Calculated properties

| compound | symmetry | theory | depth of a free layer's highest filled level below the vacuum's [eV] | step in the vacuum level across a free layer [eV] | theoretical excess of a free layer's band gap over the crystal's [eV] | net moment of a free layer [μB per nm²] | exfoliation energy [meV/Å²] |
|---|---|---|---|---|---|---|---|
| Ni$_{2}$CrTe$_{3}$ | P2$_{1}$/m, No. 11 | r2SCAN+rVV10 | 4.78 | 0.00 | 0.00 | 6.0 | 24.9 |